formula & symmetry & method & result \\
\hline
La3RuTl & P63/m & r2SCAN & 5d-projected electron count per La site in the occupied bands 2.1; normalized first moment of the occupied La 5d projected density of states about EF -1.65 eV; 4f-projected electron count per La site in the occupied bands 0.2; normalized first moment of the occupied La 4f projected density of states about EF -1.43 eV; 4d-projected electron count per Ru site in the occupied bands 7.3; normalized first moment of the occupied Ru 4d projected density of states about EF -2.23 eV \\
K2CaSi2O5(CO3) & P6322 & r2SCAN & 3p-projected electron count per K site in the occupied bands 6.0; mean energy of the filled potassium 3p states measured from the valence band edge -11.97 eV; 3p-projected electron count per Si site in the occupied bands 0.9; mean energy of the filled silicon 3p states measured from the valence band edge -5.58 eV; 2p-projected electron count per C site in the occupied bands 1.4; mean energy of the filled carbon 2p states measured from the valence band edge -5.80 eV \\
BaNiIn4 & Cmcm & r2SCAN & 5p-projected electron count per In site in the occupied bands 2.2; normalized first moment of the occupied In 5p projected density of states about EF -2.68 eV \\
Hf3Cu4Ga4 & Immm & r2SCAN & 5d-projected electron count per Hf site in the occupied bands 3.1; normalized first moment of the occupied Hf 5d projected density of states about EF -2.22 eV; 3d-projected electron count per Cu site in the occupied bands 9.7; normalized first moment of the occupied Cu 3d projected density of states about EF -3.43 eV; 4s-projected electron count per Ga site in the occupied bands 1.1; normalized first moment of the occupied Ga 4s projected density of states about EF -7.04 eV \\
cementite-type triiron boride & - & r2SCAN & 3d-projected electron count per Fe site in the occupied bands 6.7; normalized first moment of the occupied Fe 3d projected density of states about EF -2.89 eV; 2p-projected electron count per B site in the occupied bands 2.9; normalized first moment of the occupied B 2p projected density of states about EF -4.56 eV \\
Ba2Au2HgH6 & C2/m & r2SCAN & 5p-projected electron count per Ba site in the occupied bands 6.0; mean energy of the filled barium 5p states measured from the valence band edge -13.08 eV; 5d-projected electron count per Au site in the occupied bands 9.7; mean energy of the filled gold 5d states measured from the valence band edge -3.98 eV; 5d-projected electron count per Hg site in the occupied bands 10; mean energy of the filled mercury 5d states measured from the valence band edge -6.33 eV \\
La6IrPd2 & P21/c & r2SCAN & 4d-projected electron count per Pd site in the occupied bands 9.2; normalized first moment of the occupied Pd 4d projected density of states about EF -3.45 eV \\
RbLi2Au2Sb2 & R-3m & r2SCAN+rVV10 & 5p-projected electron count per Sb site in the occupied bands 4.1; normalized first moment of the occupied Sb 5p projected density of states about EF -2.23 eV \\
BaMg2ZnGa & I4mm & r2SCAN & 4p-projected electron count per Ga site in the occupied bands 3.7; normalized first moment of the occupied Ga 4p projected density of states about EF -1.41 eV \\
V4GaAsN2 & P-6m2 & r2SCAN & 3d-projected electron count per V site in the occupied bands 3.8; normalized first moment of the occupied V 3d projected density of states about EF -2.62 eV; 4s-projected electron count per Ga site in the occupied bands 1.2; normalized first moment of the occupied Ga 4s projected density of states about EF -6.50 eV; 4p-projected electron count per Ga site in the occupied bands 2.3; normalized first moment of the occupied Ga 4p projected density of states about EF -3.21 eV \\
Sc4HfZr3 & Pmn21 & r2SCAN & 3d-projected electron count per Sc site in the occupied bands 1.8; normalized first moment of the occupied Sc 3d projected density of states about EF -0.93 eV; 5d-projected electron count per Hf site in the occupied bands 3.1; normalized first moment of the occupied Hf 5d projected density of states about EF -1.21 eV; 4d-projected electron count per Zr site in the occupied bands 3.2; normalized first moment of the occupied Zr 4d projected density of states about EF -1.22 eV \\
Ba(VO)2(AsO4)2 & Cc & r2SCAN+U & 4p-projected electron count per As site in the occupied bands 1.2; mean energy of the filled arsenic 4p states measured from the valence band edge -6.16 eV; 2p-projected electron count per O site in the occupied bands 4.9; mean energy of the filled oxygen 2p states measured from the valence band edge -3.71 eV \\
Ta4GeC2S & P-6m2 & r2SCAN & 5d-projected electron count per Ta site in the occupied bands 3.9; normalized first moment of the occupied Ta 5d projected density of states about EF -4.27 eV; 4s-projected electron count per Ge site in the occupied bands 1.4; normalized first moment of the occupied Ge 4s projected density of states about EF -9.34 eV; 4p-projected electron count per Ge site in the occupied bands 2.9; normalized first moment of the occupied Ge 4p projected density of states about EF -3.49 eV \\
SrAu6Al & P4/mmm & r2SCAN & 5d-projected electron count per Au site in the occupied bands 9.7; normalized first moment of the occupied Au 5d projected density of states about EF -4.61 eV; 3p-projected electron count per Al site in the occupied bands 2.5; normalized first moment of the occupied Al 3p projected density of states about EF -4.32 eV \\
Y5Al2 & Ibam & r2SCAN & 4d-projected electron count per Y site in the occupied bands 2.0; normalized first moment of the occupied Y 4d projected density of states about EF -1.21 eV; 3p-projected electron count per Al site in the occupied bands 2.6; normalized first moment of the occupied Al 3p projected density of states about EF -1.57 eV \\
C13H10Cl2N2O & C2/c & r2SCAN+rVV10 & 2p-projected electron count per N site in the occupied bands 3.8; mean energy of the filled nitrogen 2p states measured from the valence band edge -5.89 eV; 3p-projected electron count per Cl site in the occupied bands 5.1; mean energy of the filled chlorine 3p states measured from the valence band edge -3.26 eV \\